Computed values

aluminum molybdenum oxide (Al₃MoO₆) (#148) / HSE06 / bulk modulus in HSE06 245 GPa / shear modulus in HSE06 135 GPa / Young's modulus in HSE06 341 GPa
HgAl₂SiO₆ (#5) / HSE06 / bulk modulus in HSE06 135 GPa / shear modulus in HSE06 66 GPa / Young's modulus in HSE06 169 GPa
AlSF (#131) / HSE06 / bulk modulus in HSE06 124 GPa / shear modulus in HSE06 78 GPa / Young's modulus in HSE06 194 GPa
Sc₂Ge₂O₇ (scandium digermanate) (#227) / HSE06 / bulk modulus in HSE06 237 GPa / shear modulus in HSE06 136 GPa / Young's modulus in HSE06 343 GPa
LiCuSi₂B₁₂ (#7) / HSE06 / bulk modulus in HSE06 183 GPa / shear modulus in HSE06 140 GPa / Young's modulus in HSE06 335 GPa